DFT results

Sr3Zr2O7 [Cmc21]; r2SCAN meta-GGA; bulk modulus 138 GPa
MgNiAs₂O₆ [P1]; r2SCAN+U; bulk modulus 95 GPa
Zn4TeSe3 [R3m]; r2SCAN meta-GGA; bulk modulus 60 GPa
Fe6Ga5 [C2/m]; r2SCAN meta-GGA; bulk modulus 135 GPa
antiperovskite Ti₃AlN; r2SCAN meta-GGA; bulk modulus 174 GPa
double perovskite Ba₂NiMoO₆; r2SCAN+U; bulk modulus 144 GPa
Tl₂BaO₂ [R-3m]; r2SCAN meta-GGA; bulk modulus 29 GPa
Dy₃Co₆Ge₅ [Immm]; r2SCAN meta-GGA; bulk modulus 121 GPa
Zn₅SeS₄ [I-4m2]; r2SCAN meta-GGA; bulk modulus 76 GPa
Mg₂Cd₃TeS₄ [P2₁]; r2SCAN meta-GGA; bulk modulus 55 GPa
GeSi₇ [R3m]; r2SCAN meta-GGA; bulk modulus 94 GPa
BaZnOSe [P6₃mc]; r2SCAN+rVV10; bulk modulus 59 GPa
Ti₆AuGa₅ [Immm]; r2SCAN meta-GGA; bulk modulus 126 GPa
MgMnO3 [R-3]; r2SCAN+U; bulk modulus 182 GPa
Ba2ZnMoO6 [Fm-3m]; r2SCAN meta-GGA; bulk modulus 141 GPa
K₃Sb [P6₃/mmc]; r2SCAN+rVV10; bulk modulus 14 GPa
TaMn₃ [Fm-3m]; r2SCAN meta-GGA; bulk modulus 106 GPa
Y₂IrCu [P2₁/m]; r2SCAN meta-GGA; bulk modulus 90 GPa
Y₃Zr₂N₄ [P-3m1]; r2SCAN meta-GGA; bulk modulus 150 GPa
double perovskite Sr₂AlTaO₆; r2SCAN meta-GGA; bulk modulus 188 GPa
inverse Heusler Fe₂CoSi; r2SCAN meta-GGA; bulk modulus 216 GPa
Ga₂SnTe [I-42d]; r2SCAN meta-GGA; bulk modulus 44 GPa
Sc₂GeSe [R-3m]; r2SCAN meta-GGA; bulk modulus 80 GPa
Ta2Co21B6 [Fm-3m]; r2SCAN meta-GGA; bulk modulus 243 GPa